Crystal	Space group	Functional	Remark	Magnetic moment per atom [μB per atom]
Pd3Sb	I4/mcm	r2SCAN	-	0.0
Fe(SeO$_4$)F	C2/c	r2SCAN+U	-	0.0
SrCu$_2$ZnO$_4$	P4/mmm	r2SCAN	-	0.0
CaNiGa$_2$	Cmcm	PBE	-	0.0
Ba$_2$CdS$_3$	Cmc2$_1$	r2SCAN+rVV10	-	0.0
tetragonal double perovskite Ba$_2$HoTaO$_6$	-	r2SCAN	4f moments left out	0.0
Cl4 F2 Rb2 Ru1	C2/m	r2SCAN+rVV10	-	0.0
Mg$_2$Cu$_2$ZnSi	C2/m	r2SCAN	-	0.0
B$_2$SeS$_2$	P1	r2SCAN+rVV10	-	0.0
Cu$_2$Ni$_3$O$_8$	C2/m	r2SCAN+U	-	0.0
Ga3Te2Se	C2/m	r2SCAN	-	0.0
Y$_2$HfWO$_8$	I$\bar{4}$	r2SCAN	-	0.0
GaRuO$_4$	I4$_1$md	r2SCAN+rVV10	-	0.0
LiInH4	I41/a	r2SCAN	-	0.0
RbTiF5	R-3c	r2SCAN+U	-	0.0
CsRbP3	Fmmm	r2SCAN	-	0.0